Calculated properties

Task: estimate the PBEsol+DMFT result for the (001) surface of Rb2MnCu2Te4 (space group C2/m) (9.6 Å film).
Answer: largest long-lived d-shell local moment in the paramagnetic state 3.772 μB and largest instantaneous d-electron local moment 3.890 μB

Task: estimate the PBEsol+DMFT result for a slab cut parallel to the (001) plane of NiPt (about 8 Å thick, with Fe for the outermost Ni).
Answer: largest long-lived d-shell local moment in the paramagnetic state 2.900 μB and largest instantaneous d-electron local moment 3.030 μB

Q: What does PBEsol+DMFT give for AlB2-type CrB₂ (space group P6/mmm, hexagonal)?
A: The largest long-lived d-shell local moment in the paramagnetic state is 1.058 μB and the largest instantaneous d-electron local moment is 2.147 μB.

Q: What does PBEsol+DMFT give for CoAg₃Al₃ (space group R3m, rhombohedral)?
A: The largest long-lived d-shell local moment in the paramagnetic state is 0.524 μB and the largest instantaneous d-electron local moment is 1.456 μB.

Q: What does PBEsol+DMFT give for a neutral O-site vacancy (V_O) (6-fold site) in Mg₆NiO₈ (space group Fm3̄m, cubic) (60-atom cell)?
A: The largest long-lived d-shell local moment in the paramagnetic state is 0.431 μB and the largest instantaneous d-electron local moment is 1.242 μB.

Task: estimate the PBEsol+DMFT result for Pt₃Ni₄ (space group R3̄m, rhombohedral).
Answer: largest long-lived d-shell local moment in the paramagnetic state 0.486 μB, largest instantaneous d-electron local moment 1.069 μB and quasiparticle mass enhancement 2.358

Task: estimate the PBEsol+DMFT result for the (112̄0) face of Ir₂CoZn (space group R3m, rhombohedral) (4.0 Å film).
Answer: largest long-lived d-shell local moment in the paramagnetic state 1.348 μB, largest instantaneous d-electron local moment 1.785 μB and quasiparticle mass enhancement 3.162

Q: What does PBEsol+DMFT give for ScNi₅ (space group Cmmm, orthorhombic)?
A: The largest long-lived d-shell local moment in the paramagnetic state is 0.173 μB, the largest instantaneous d-electron local moment is 1.028 μB and the quasiparticle mass enhancement is 1.733.

Q: What does PBEsol+DMFT give for a sheet of PtNb2S4Se2 (space group C2/m) (1 layer)?
A: The largest long-lived d-shell local moment in the paramagnetic state is 0.032 μB, the largest instantaneous d-electron local moment is 1.654 μB and the quasiparticle mass enhancement is 1.038.

Q: What does PBEsol+DMFT give for a neutral vanadium-site vacancy (v_V) in VCo₇ (space group Fm3̄m, cubic) (32-atom cell)?
A: The largest long-lived d-shell local moment in the paramagnetic state is 0.725 μB and the largest instantaneous d-electron local moment is 1.898 μB.

Q: What does PBEsol+DMFT give for the (001) face of Nb₃Ga₂C (space group P4₁32, cubic) (3.5 Å film)?
A: The largest long-lived d-shell local moment in the paramagnetic state is 0.184 μB, the largest instantaneous d-electron local moment is 1.726 μB and the quasiparticle mass enhancement is 1.117.

Task: estimate the PBEsol+DMFT result for the (0001) face of MnIr₂Al₄ (space group R3̄m, rhombohedral) (13.4 Å film).
Answer: largest long-lived d-shell local moment in the paramagnetic state 3.146 μB and largest instantaneous d-electron local moment 3.357 μB

Q: What does PBEsol+DMFT give for Si substituting for Bi in Cu2BiO4 (space group C2/c) (1 in 4)?
A: The largest long-lived d-shell local moment in the paramagnetic state is 0.720 μB and the largest instantaneous d-electron local moment is 0.938 μB.

Q: What does PBEsol+DMFT give for Bi incorporated on the Mn sublattice (Bi_Mn) in MnAl (space group P4/mmm, tetragonal) (12.5% Bi)?
A: The largest long-lived d-shell local moment in the paramagnetic state is 2.546 μB and the largest instantaneous d-electron local moment is 2.941 μB.

Task: estimate the PBEsol+DMFT result for TlNi₃O₆ (space group C2/m, monoclinic).
Answer: largest long-lived d-shell local moment in the paramagnetic state 0.436 μB, largest instantaneous d-electron local moment 1.268 μB and quasiparticle mass enhancement 1.512

Q: What does PBEsol+DMFT give for Fe₃Si (space group Fm3̄m, cubic)?
A: The largest long-lived d-shell local moment in the paramagnetic state is 2.357 μB and the largest instantaneous d-electron local moment is 2.617 μB.

Task: estimate the PBEsol+DMFT result for Al substituting for Ni (site 6 of 8) in MnFe3Co4Ni8 (space group Pmm2) (12.5% Al).
Answer: largest long-lived d-shell local moment in the paramagnetic state 3.348 μB and largest instantaneous d-electron local moment 3.549 μB

Q: What does PBEsol+DMFT give for VCrFe₄Pt₁₈ (space group I4/mmm, tetragonal) (remark: not the ground state)?
A: The largest long-lived d-shell local moment in the paramagnetic state is 3.517 μB and the largest instantaneous d-electron local moment is 3.756 μB.

Q: What does PBEsol+DMFT give for neutral Sc on the Ni site (Sc_Ni) in ScNi₂P₂ (space group I4/mmm, tetragonal) (25-atom cell)?
A: The largest long-lived d-shell local moment in the paramagnetic state is 0.014 μB and the largest instantaneous d-electron local moment is 0.964 μB.

Q: What does PBEsol+DMFT give for FeCoNi (space group P4/mmm, tetragonal)?
A: The largest long-lived d-shell local moment in the paramagnetic state is 2.069 μB and the largest instantaneous d-electron local moment is 2.526 μB.

Q: What does PBEsol+DMFT give for HfNb₂WSi₂ (space group Fmm2, orthorhombic)?
A: The largest long-lived d-shell local moment in the paramagnetic state is 0.094 μB, the largest instantaneous d-electron local moment is 1.728 μB and the quasiparticle mass enhancement is 1.056.

Q: What does PBEsol+DMFT give for the (112̄0) face of CoCuSn₄ (space group R3̄m, rhombohedral) (4.4 Å film)?
A: The largest long-lived d-shell local moment in the paramagnetic state is 0.416 μB, the largest instantaneous d-electron local moment is 1.415 μB and the quasiparticle mass enhancement is 1.376.

Q: What does PBEsol+DMFT give for Co substituting for Pt (3-fold site) in Pt2S3 (space group R-3m) (1 in 12)?
A: The largest long-lived d-shell local moment in the paramagnetic state is 0.260 μB and the largest instantaneous d-electron local moment is 1.469 μB.

Task: estimate the PBEsol+DMFT result for In substituting for Co in Mn2CoAl (space group F-43m) (1 in 8).
Answer: largest long-lived d-shell local moment in the paramagnetic state 3.342 μB and largest instantaneous d-electron local moment 3.551 μB

Task: estimate the PBEsol+DMFT result for Pd4NiCuSn2 (space group Pmmm).
Answer: largest long-lived d-shell local moment in the paramagnetic state 0.063 μB and largest instantaneous d-electron local moment 0.978 μB

Task: estimate the PBEsol+DMFT result for Hg incorporated on the Ga sublattice (Hg_Ga) in Ta₂Fe₃Ga (space group P6₃/mmc, hexagonal) (1 in 6).
Answer: largest long-lived d-shell local moment in the paramagnetic state 1.102 μB and largest instantaneous d-electron local moment 2.046 μB

Task: estimate the PBEsol+DMFT result for Cl incorporated on the C sublattice (Cl_C) in CV₂ (space group P3̄m1, trigonal) (1 in 9).
Answer: largest long-lived d-shell local moment in the paramagnetic state 0.139 μB and largest instantaneous d-electron local moment 1.828 μB

Task: estimate the PBEsol+DMFT result for the (110) surface of Fe3Co2Ni (space group P4mm) (5.2 Å film).
Answer: largest long-lived d-shell local moment in the paramagnetic state 2.581 μB and largest instantaneous d-electron local moment 2.784 μB

Q: What does PBEsol+DMFT give for the (001) face of PdAsS (space group P2₁3, cubic) (5.9 Å film)?
A: The largest long-lived d-shell local moment in the paramagnetic state is 0.034 μB, the largest instantaneous d-electron local moment is 0.872 μB and the quasiparticle mass enhancement is 1.039.

Task: estimate the PBEsol+DMFT result for Cu₃O₂F₂ (space group P2₁/c, monoclinic).
Answer: largest long-lived d-shell local moment in the paramagnetic state 0.900 μB and largest instantaneous d-electron local moment 0.960 μB

Q: What does PBEsol+DMFT give for TiMnFeAl (space group F4̄3m, cubic)?
A: The largest long-lived d-shell local moment in the paramagnetic state is 2.102 μB and the largest instantaneous d-electron local moment is 2.676 μB.

Task: estimate the PBEsol+DMFT result for TiCo2Ni (space group P4/mmm).
Answer: largest long-lived d-shell local moment in the paramagnetic state 0.443 μB and largest instantaneous d-electron local moment 1.616 μB